Task: estimate the HSE06 ΔSCF on r²SCAN+rVV10 geometries result for a Si atom (bonded to 4 O, and to O of the surface) of intact adsorbed Si(OEt)4 on bare amorphous InGaZnO$_4$ substrate (θ = 0.86 nm⁻²) (remark: not checked against measurements; one small patch, and a learned potential made the glass; at best metastable, as a reacted form is lower).
Answer: core-level Si 2p3/2 binding-energy shift (relative to Si bonded to 4 O in gaseous Si(OEt)4) 0.76 eV

Task: estimate the scalar-relativistic LDA result for an isolated system of one neutral phosphorus atom and one neutral copper atom (lowest unrestricted SCF solution located) (remark: unlike r2SCAN's).
Answer: net number of unpaired spins (0.8 Å apart) 0.00

Q: What does r²SCAN+rVV10 give for a rearranged, initially bare monoclinic HfO$_2$(001) surface at an adsorbed HF coverage of 5.7 nm⁻² (1.05 nm² surface cell) (remark: a rebuilt layer, which a real surface needn't reach)?
A: The highest occupied level of the slab's upper half (relative to vacuum) is -7.92 eV and the lowest unoccupied level of the slab's upper half (relative to vacuum) is -2.87 eV.

Task: estimate the ωB97M-V//r²SCAN+rVV10 result for the reaction Mo(CO)6 → Mo(CO)5* + CO at a full inhibitor layer of HCOOH (bound by HCOOH + OH* → CHO2* + H2O; 4.1 per nm²) on amorphous SiO$_2$ with 4.1 OH/nm² (1.45 nm² supercell) (remark: not checked against measurements; one patch of a glass that a learned potential made; the separated products may be too high; the slab has a lower form).
Answer: reaction energy (from the separated reactants to the separated products) 0.70 eV

Q: What does HSE06 on r²SCAN geometries give for an O atom (bonded to 2 In and 2 Zn; 3.38 Å from the defect) at an O vacancy holding one H (charge +1; as H on metal; the missing O was bonded to 1 In and 3 Zn; nearest metals Zn at 1.9 Å, Zn at 2.0 Å, Zn at 2.2 Å, In at 2.4 Å and Zn at 3.0 Å) in a-In-Zn-O (cation ratio In:Zn = 1:1) (remark: such values missed their lab check; a learned potential made the glass)?
A: The quadrupole coupling C_Q of ¹⁷O is 3.42 MHz.

Task: estimate the rev-vdW-DF2 result for an ethylcyclopentadienyl (EtCp) adlayer on Rh(111) (surface cell area 1.57 nm²).
Answer: work function (0.6 per nm²) 4.64 eV, mean Bader charge per adsorbate (0.6 per nm²) -0.10 e, work function (1.3 per nm²) 4.13 eV, mean Bader charge per adsorbate (1.3 per nm²) -0.17 e, work function (1.9 per nm²) 3.77 eV and mean Bader charge per adsorbate (1.9 per nm²) -0.21 e

Task: estimate the r²SCAN result for an In atom (bonded to 5 O; 3.76 Å from the defect) at an O vacancy holding one H (charge +1; as H on metal; the missing O was bonded to 2 In and 2 Zn; nearest metals Zn at 2.2 Å, In at 2.2 Å, Zn at 2.6 Å, Zn at 2.6 Å and In at 2.7 Å) in amorphous 5:1:6 indium-gallium-zinc oxide (remark: not checked against measurements; a learned potential made the glass; without the cell's charged background, about 0.2 eV higher per unit of positive charge; with the core hole its sign may differ).
Answer: initial-state In 1s binding-energy shift (relative to its element's mean in the defect-free film) -0.08 eV and initial-state In 1s binding-energy shift (relative to the same atom without the defect) -0.06 eV

Q: What does ωB97M-V//ωB97X-D3(BJ) give for gaseous Nb(O)Me (name: methyloxoniobium) (remark: not checked against measurements; spin-contaminated)?
A: The vertical electron affinity is 0.93 eV.

Task: estimate the scalar-relativistic r²SCAN result for an isolated system of one neutral germanium atom and one neutral niobium atom (zero of energy at infinitely separated atoms, lowest electronic state obtained) (remark: not checked against measurements).
Answer: interaction energy (2.2 Å apart) -2.281 eV

Q: What does ωB97M-V//r²SCAN+rVV10 give for HfCl4 adsorbed on amorphous MoO3 with 4.1 OH per nm² (a model of molybdenum's native oxide) (1.46 nm² cell) (remark: not checked against measurements; one patch of a glass that a learned potential made)?
A: The molecular adsorption energy (negative if bound) is -1.11 eV.

Task: estimate the r²SCAN+rVV10 result for the reaction Al (second layer) + Si (top layer) → Al (top layer) + Si (second layer) (direct exchange between the top two layers; the two bonded atoms swap places directly, with no adatom or vacancy to help) on clean Si(001)-2×1 (2.36 nm² cell) (remark: not checked against measurements).
Answer: reaction energy -0.38 eV and reaction energy (to the product, at the best site found) -0.58 eV

Task: estimate the r²SCAN result for slip by 1/2[1$\bar{1}$0] on the (110) plane in ZrN (zirconium nitride) [No. 225] (2% biaxial compressive strain in the plane) (remark: not checked against measurements).
Answer: unstable stacking fault energy (relaxed only along the normal) 1505 mJ/m², fraction of the slip at the energy's maximum (relaxed only along the normal) 0.39 and greatest restoring stress (relaxed only along the normal) 24.15 GPa